formula  symmetry  case  method  remark  result
trigonal Ge2SbGaTe5  P3m1, No. 156  (0001) plane strained biaxially by +1.5%  LDA+SOC  doubtful  mean density of states in a window of roughly ±0.2 eV centred on E_F 0.291 states/eV per atom
hexagonal MoP  P-6m2, No. 187  [1-100]–[11-20] shear strain: +2.25%  CHGNet 0.3.0 (machine-learned potential)  -  E_strain 0.719 meV/atom; tangential stress 0.709 GPa